First-principles data

HSE06-D3(BJ)//r2SCAN+rVV10 gives the reaction Zr(C2H5)3* + F* → Zr vacancy + ZrF(C2H5)3(g) at a top Zr atom (originally bonded to 6 F) on β-ZrF$_4$ ($\bar{1}$11) surface (1.80 nm² surface cell) (remark: not checked against measurements) a ΔE$_{des}$ of the etch product of 1.67 eV.

RPBE//r2SCAN+rVV10 gives the reaction Al(THF)* + 3 F* → Al vacancy + AlF3(THF)(g) at a top Al atom (originally bonded to 6 F) on alpha-AlF$_3$ (01$\bar{1}$2), 6-fold coordinated site (1.92 nm² surface cell) (remark: not checked against measurements; a state may be metastable) a ΔE$_{des}$ of the etch product of 2.66 eV.